Calculations on Zn7S3Se4 (Imm2) with DFT (r2SCAN) yield a d_max from Se to its first coordination shell of 2.450 angstrom. With hybrid DFT (HSE06), we obtain for BiScNa₂Se₂S₂ (P2/m) (+0.5% (001) biaxial strain) a d_max from Se to its first coordination shell of 2.981 angstrom and a strain perpendicular to the (001) plane of -0.357 %. Calculations on ZnHgMg₂Se₃S (Cm) (at 3 GPa) with hybrid DFT (HSE06) yield a d_max from Se to its first coordination shell of 2.644 angstrom and a relative volume variation of -4.807 %. Calculations on SbSe₂ (C2/m) (+1% (001) biaxial strain) with HSE06+D3 (remark: doubtful: the result may have an error that comes from the set-up or the analysis) yield a d_max from Se to its first coordination shell of 2.881 angstrom.